Within r²SCAN+rVV10, Na3SeS2 (P-62m, No. 189) is found to have a volume of 23.1 Å³ per atom.